With DFT (PBEsol), we obtain for HfAuAl (space group F-43m) an E_form of -0.54 eV/atom.

Calculations on chalcopyrite magnesium silicon nitride (space group I-42d) (under uniaxial strain of +4.5% in the [110] direction) with r2SCAN meta-GGA yield a volume of 10.6 Å^3/atom.

Calculations on CdHgS2 (space group P3m1) (superlattice period 1 + 1) with r²SCANh yield a calculated band-gap energy of 1.12 eV.

Calculations on Li2MgSnSe4 (space group P2/m) with DFT (PBEsol) yield a bulk modulus K of 44 GPa.

Calculations on titanium(II) sulfide (space group P-62m) with HISS yield a density of states N(E) averaged over approximately EF ± 0.2 eV of 0.278 states/eV per atom.

Calculations on Ti2TaVC4 (space group P2/m) with HSE06 hybrid DFT (remark: doubtful: it includes the strain energy of another functional's geometry) yield an E_form of -0.85 eV/atom.

With HSE06 hybrid DFT, we obtain for Hg2Mg2S3Se (space group Pmm2) (constrained to the Cd2Mg2S3Se lattice) a lowest Γ-point phonon frequency excluding acoustic modes (imaginary reported as negative) of 27.30 cm⁻¹.

Calculations on FeCoAl2 (space group Fm-3m) (at 15 gigapascals) with BEEF-vdW (remark: without LO-TO splitting) yield a top zone-centre optical mode of 402 cm⁻¹.